Mo(CO)6 adsorbed on monoclinic HfO$_2$($\bar{1}$11) chlorinated to 2.3 Cl/nm² at terminal sites and 6.9 Cl/nm² at bridging sites (1.31 nm² cell) was studied in rev-vdW-DF2//r2SCAN+rVV10 (remark: not checked against measurements; includes the strain of a crowded layer), where its energy change on adsorption of the intact molecule (negative if bound) equals -0.39 eV.
Within transition-state theory on rev-vdW-DF2//r2SCAN+rVV10, MoCl5 adsorbed on a full inhibitor layer of octylphosphonic acid (bound by OctPO3H2 + OH* → PC8H18O3* + H2O; 4.1 per nm²), less one molecule per cell, on amorphous SiO$_2$ with 4.1×10¹⁴ OH/cm² (1.45 nm² cell) (remark: not checked against measurements; one patch of a glass that a learned potential made; the reference layer relaxed to a lower form; the slab has a lower form; with estimated vibrations) is found to have an activation energy for molecular desorption from the Arrhenius equation at 400 °C of 0.61 eV, a 250 °C rate constant for desorption as the intact molecule, as log10(k/s⁻¹) of 10.6, a 400 °C rate constant for desorption as the intact molecule, as log10(k/s⁻¹) of 12.0 and a 550 °C rate constant for desorption as the intact molecule, as log10(k/s⁻¹) of 12.8.
Within transition-state theory on optB88-vdW//r2SCAN+rVV10, bis(cyclopentadienyl)ruthenium adsorbed on Al$_2$O$_3$ (amorphous, bare surface) (1.11 nm² cell, gas at 10 Pa) (remark: not checked against measurements; includes a rearrangement of the surface; one patch of a glass that a learned potential made) is found to have a log10 of the equilibrium fractional coverage by the intact molecule at 250 °C, ignoring reactions of -1.1.
Within transition-state theory on r2SCAN+rVV10, the reaction [C2H2N3]* + Mo(CO)6 → [C2H2N3]Mo(CO)5* + CO at a full inhibitor layer of 1,2,4-triazole (bound by triazole → C2H2N3* + ½ H2; 5.6 per nm²), less one molecule per cell, on bare TiN(100) (1.78 nm² cell, gas at 10 Pa) (remark: not checked against measurements; from a constrained structure, not a true saddle; with estimated vibrations) is found to have an Arrhenius parameter E$_a$ for the rate constant from the adsorbed state at 250 °C of 1.54 eV, a log₁₀ of the Arrhenius prefactor for the surface reaction starting from the adsorbed state, in s⁻¹, at 250 °C of 10.6, a log10 k$_{fwd}$ (k$_{fwd}$ in s⁻¹, adsorbed reactant) at 250 °C of -4.2, a log10 of the reverse rate constant in s⁻¹ at 250 °C of 5.3 and a lg of the reactive collision probability at the surface at 250 °C of -12.6.
The reaction HfCp(NMe2)3 → C11H22HfN3* + H* (by C-H scission; HfCp(NMe2)3 = (cyclopentadienyl)tris(dimethylamido)hafnium) at a full inhibitor layer of thiophene (bound by thiophene → C4H3S* + ½ H2; 4.7 per nm²), less one molecule per cell, on bare Cu(111) (1.48 nm² cell, gas at 10 Pa) was studied in transition-state theory on rev-vdW-DF2//r2SCAN+rVV10 (remark: not checked against measurements; with estimated vibrations), where its Arrhenius parameter E$_a$ for the rate constant from the adsorbed state at 250 °C equals 0.81 eV, its log10 k$_{fwd}$ (k$_{fwd}$ in s⁻¹, adsorbed reactant) at 250 °C equals 4.9 and its lg of the reactive collision probability at the surface at 250 °C equals -9.4.
Within r2SCAN+rVV10, tricarbonyl(cycloheptatriene)molybdenum adsorbed on a full inhibitor layer of pyridine (bound by pyridine → C5H4N* + ½ H2; 4.7 per nm²) on bare W(110) (1.48 nm² cell) is found to have a shortest distance from the molecule's O to an inhibitor's H of 2.53 Å, a vertical position of the precursor's Mo atom relative to the topmost non-hydrogen atom of the unperturbed layer, positive above of 3.6 Å and a Bader charge of the adsorbate of -0.09 e.
The reaction Ru(tmm)(CO)3 → C7H5O3Ru* + H* (by C-H scission; Ru(tmm)(CO)3 = tricarbonyl(trimethylenemethane)ruthenium) at a full inhibitor layer of (dimethylamino)dimethyl(octyl)silane (bound by SiMe2(nOct)(NMe2) → SiC12H28N* + ½ H2; 1.9 per nm²) on clean Ru(0001) (1.57 nm² cell) was studied in rev-vdW-DF2//r2SCAN+rVV10 (remark: not checked against measurements; no path to this product was searched), where its reaction energy from the separated reactants to the adsorbed products equals -0.63 eV.
The reaction C6H11O* + H2 → C6H12O + H* at a full inhibitor layer of 3-hexyne (bound by hexyne + H* → C6H11*; 2.8 per nm²) on wz-CoO(0001) with 5.7 bridging OH nm⁻², as a model of the native oxide on cobalt (1.40 nm² cell, gas at 10 Pa) was studied in transition-state theory on r2SCAN+rVV10 (remark: this method missed its lab check on layers' densities and losses), where its base-10 logarithm of the per-site net rate in s⁻¹ at 150 °C, assuming no competing reactions equals -13.7, its base-10 logarithm of the per-site net rate in s⁻¹ at 250 °C, assuming no competing reactions equals -9.4, its base-10 logarithm of the per-site net rate in s⁻¹ at 350 °C, assuming no competing reactions equals -6.5 and its base-10 logarithm of the per-site net rate in s⁻¹ at 450 °C, assuming no competing reactions equals -4.5.
Within transition-state theory on rev-vdW-DF2//r2SCAN+rVV10, the reaction AlCl3 → AlCl2* + Cl* at a full inhibitor layer of butanethiol (bound by BuSH → C4H9S* + ½ H2; 5.9 per nm²), less one molecule per cell, on clean Mo(110) (1.54 nm² cell, gas at 10 Pa) (remark: not checked against measurements; from a constrained structure, not a true saddle; the top may be a constrained point on the way into the layer; with estimated vibrations) is found to have a log10 k$_{fwd}$ (k$_{fwd}$ in s⁻¹, adsorbed reactant) at 250 °C of 5.7.
Within r2SCAN+rVV10, bis(cyclopentadienyl)ruthenium adsorbed on Si-H/NH-terminated β-Si$_3$N$_4$(0001) (6.0 and 6.0 nm⁻², respectively) (1.50 nm² cell) is found to have a difference in cell dipole moment, after minus before adsorption (positive if its positive end points outward) of 0.16 e Å, a ZPE correction to the adsorption energy of 0.03 eV and a harmonic adsorption entropy at 250 °C and 1 bar of -166 J/(mol K).
The initial uptake of TiI4 with no inhibitor on Cu(111) (clean) vs. a-SiO$_2$ (4.1 OH nm⁻²) (precursor at 10 Pa) was studied in transition-state theory on optB88-vdW//r2SCAN+rVV10 (no better than guessing on published processes) (remark: r2SCAN+rVV10 missed its lab check on sticking probabilities; first steps on ideal surfaces, not a film's selectivity; one patch of a glass that a learned potential made; the slab has a lower form; this approach missed its lab check on selectivity; uptake on Cu(111) may be too high; uptake on SiO2 may be too low), where its decadic logarithm of the uptake rate ratio r(Cu(111))/r(SiO$_2$) at 250 °C equals 1.1 and its decadic logarithm of the uptake rate ratio r(Cu(111))/r(SiO$_2$) at 400 °C equals 1.6.
Within HSE06-D3(BJ)//r2SCAN+rVV10, the reaction Ru(cymene)(chd·H)* + H2 → RuH(cymene)* + chd·H2 on Si(100)-(2×1), with one H on each dimer atom, carrying the product of Si-H* + Ru(cymene)(chd) → Si-Ru(cymene)(chd·H)* (1.18 nm² cell) (remark: not checked against measurements; a lower path may exist; the precursor's own reaction is doubtful; the saddle may be that of another motion) is found to have an activation barrier from the adsorbed state of 1.02 eV and an apparent activation energy relative to the separated reactants of 0.93 eV.